Calculated properties

Q: What does LAK ΔSCF on r2SCAN geometries give for an O atom (neighbours Ga at 1.85 Å (which has 5 O), Zn at 1.88 Å (4 O), In at 2.09 Å (5 O); 2.77 Å from the defect) at an O vacancy holding one H (charge -1; as H on metal; the missing O was bonded to 2 In and 1 Ga; nearest metals Ga at 1.9 Å, In at 2.0 Å, In at 2.2 Å, Zn at 3.3 Å and Zn at 3.4 Å) in a-InGaZnO4 at a low density of 4.75 g/cm³ (remark: not checked against measurements; a learned potential made the glass; the structure isn't a minimum in HSE06; metals trap two of the electrons, and in HSE06 such forms are almost never as stable as charge +1; without the cell's charged background, about 0.2 eV higher per unit of positive charge)?
A: The O 1s XPS binding energy shift vs. the mean over O atoms in the defect-free film is -0.65 eV.